Simulation summary

Formula	Space group	Functional	Result
KP15	P-1, No. 2	r2SCAN+rVV10	shortest P–P distance 2.14 angstrom; distance between the nearest potassium and phosphorus atoms 3.30 angstrom
Co5Zn2SiB2	P4/mbm	r²SCAN	distance between the nearest cobalt and boron atoms 1.99 angstrom; distance between the nearest cobalt and silicon atoms 2.33 angstrom; distance between the nearest zinc and boron atoms 2.43 angstrom